Simulation summary

Within AM05, Br1 Cs2 I1 [P4/mmm, tetragonal] (1 + 1 superlattice) is found to have an electron effective mass m* of 0.31 mₑ.
Ag2 Al1 In1 Te4 [I-4, tetragonal] (1 + 1 superlattice) was studied in DFT-LDA, where its electron effective mass m* equals 0.06 mₑ.
Cd2 Se1 Te3 Zn2 [Pmm2, orthorhombic] was studied in GLLB-SC, where its electron effective mass m* equals 0.08 mₑ.
Within DFT (PBE), Bi1 Na1 Se1 Te1 [P3m1, trigonal] (1 + 1 superlattice) is found to have an electron effective mass m* of 0.51 mₑ.
Within DFT-LDA, Li2 Te4 Zn3 [P-43m, cubic] is found to have an electron effective mass m* of 0.11 mₑ.
Within DFT (PBE), Y2TlInO2Se2 [Pmm2] (1 + 1 superlattice) is found to have an electron effective mass m* of 0.38 mₑ.
Al2 As1 In2 P2 Sb1 [Pmm2, orthorhombic] (1 + 1 superlattice) was studied in DFT (PBEsol), where its electron effective mass m* equals 0.09 mₑ.
Within PBE+D3, 2H-GaAs is found to have an electron effective mass m* of 0.04 mₑ. As measured, GaAs (F-43m) has an electron mass of 0.067 m_e (bulk).
Within AM05, Ga1 In2 N4 Sc1 [R-3m, rhombohedral] is found to have an electron effective mass m* of 0.29 mₑ.
Within optB88-vdW, S2 Sr1 [I4/mmm, tetragonal] is found to have an electron effective mass m* of 1.14 mₑ.
Within DFT (PBE), Al2 Ga1 In1 N4 [Pm, monoclinic] (2 + 2 superlattice) is found to have an electron effective mass m* of 0.23 mₑ.
Within DFT (PBEsol), Hg1 S2 Se2 Si1 Zn1 [P-4, tetragonal] (2 + 2 superlattice) is found to have an electron effective mass m* of 0.17 mₑ.
B2 Ga1 In1 P2 Sb2 [P3m1, trigonal] (1 + 1 superlattice) was studied in PBE+D3, where its electron effective mass m* equals 0.31 mₑ.
Ge2 S1 Se2 Sn2 Te1 [Pm, monoclinic] (2 + 2 superlattice) was studied in DFT-LDA (remark: doubtful: the gap is so narrow that the bands may be inverted), where its electron effective mass m* equals 0.21 mₑ.
Within DFT (PBEsol), Al3 As2 Ga3 P4 [Cm, monoclinic] (1 + 1 superlattice) (remark: doubtful) is found to have an electron effective mass m* of 0.12 mₑ.
Within DFT (PBEsol), Al2 As1 Ga2 P2 Sb1 [C2, monoclinic] (1 + 1 superlattice) is found to have an electron effective mass m* of 0.15 mₑ.
Within DFT (r2SCAN), Al1 As2 Ga1 In2 Sb2 [P-4m2, tetragonal] (4 + 4 superlattice) is found to have an electron effective mass m* of 0.04 mₑ.
Mo1 S1 Se1 Te2 W1 [P3m1, trigonal] (2 + 2 superlattice) was studied in rev-vdW-DF2 (remark: doubtful: the gap is so narrow that the bands may be inverted), where its electron effective mass m* equals 0.99 mₑ.
CsRbBr2 [P4/mmm] (2 + 2 superlattice) was studied in DFT (PBE), where its electron effective mass m* equals 0.33 mₑ.
Ge2 S1 Te1 [Cm, monoclinic] was studied in DFT (PBEsol), where its electron effective mass m* equals 0.17 mₑ.
Within DFT (PBE), Bi2 Ca1 Mg2 [P-3m1, trigonal] is found to have an electron effective mass m* of 0.04 mₑ.
Within r2SCAN+D4, In3AlAs4 [Amm2] is found to have an electron effective mass m* of 0.03 mₑ.
Sn2Ge2SSeTe2 [Pm] (2 + 2 superlattice) was studied in rev-vdW-DF2 (remark: doubtful: the gap is so narrow that the bands may be inverted), where its electron effective mass m* equals 0.21 mₑ.
Within PW91, Ba1 O4 Sr1 [P4/mmm, tetragonal] (1 + 1 superlattice) is found to have an electron effective mass m* of 0.59 mₑ.